La2Cu4Ge3As (103) [P4mm, no. 99] / the study of adsorption in HSE06+D4 (starting from r2SCAN's structures) (remark: on one of two sides that nearly tie) / adsorption energy of COOH by HSE06+D4 -1.52 eV / adsorption energy of COOH less that of HCOO by HSE06+D4 1.21 eV
Li3CuAg4 (100) [I4/mmm, no. 139] / the study of adsorption in HSE06+D4 (starting from r2SCAN's structures) / adsorption energy of COOH by HSE06+D4 -1.31 eV / adsorption energy of COOH less that of HCOO by HSE06+D4 1.43 eV / adsorption energy of HCOO by HSE06+D4 -2.74 eV